DFT results

formula & symmetry & system & theory & remark & result \\
\hline
Sr2Ru2NiIrAs4 & C222 & -3.6% biaxial strain in the (010) plane & LDA & - & density of states N(E) averaged over approximately E$_F$ ± 0.2 eV 0.477 states/eV per atom; E$_{strained}$ − E$_{unstrained}$ 24.90 meV per atom; mean in-plane stress (negative in compression) -6.224 GPa \\
TaNbMo2P4 & Amm2 & - & r2SCAN+SOC & - & density of states N(E) averaged over approximately E$_F$ ± 0.2 eV 0.446 states/eV per atom \\
orthorhombic nickel germanide & Pnma & ε$_{biax}$ = +1.6% in the (010) plane & vdW-DF2 & - & density of states N(E) averaged over approximately E$_F$ ± 0.2 eV 0.339 states/eV per atom \\
FeMn$_4$ & I4/m & - & GGA-PBEsol & not the ground state; doubtful & density of states N(E) averaged over approximately E$_F$ ± 0.2 eV 1.539 states/eV per atom; G$_H$ 152.0 GPa; Hill-averaged Young's modulus 392.5 GPa; elastic stiffness constant C$_{11}$ 483.1 GPa; elastic stiffness constant C$_{12}$ 208.0 GPa; elastic stiffness constant C$_{13}$ 247.6 GPa \\
TiCoPtGa & I-4m2 & at p = 2 GPa & r²SCAN & - & density of states N(E) averaged over approximately E$_F$ ± 0.2 eV 0.281 states/eV per atom; mean Fermi speed 2.643 10⁵ m/s \\
Hf2ZrCN & R3m & - & HSE & - & density of states N(E) averaged over approximately E$_F$ ± 0.2 eV 0.497 states/eV per atom \\
Hf$_2$AlC MAX phase & - & - & HSE & - & density of states N(E) averaged over approximately E$_F$ ± 0.2 eV 0.234 states/eV per atom; G$_H$ 117.6 GPa; Hill-averaged Young's modulus 277.4 GPa; elastic stiffness constant C$_{11}$ 317.0 GPa; elastic stiffness constant C$_{12}$ 63.15 GPa; elastic stiffness constant C$_{13}$ 65.82 GPa \\
Sc$_2$AsN & P4/mmm & - & GGA-PBEsol & - & density of states N(E) averaged over approximately E$_F$ ± 0.2 eV 0.080 states/eV per atom; G$_H$ 86.86 GPa; Hill-averaged Young's modulus 210.8 GPa; elastic stiffness constant C$_{11}$ 234.2 GPa; elastic stiffness constant C$_{12}$ 81.44 GPa; elastic stiffness constant C$_{13}$ 51.09 GPa \\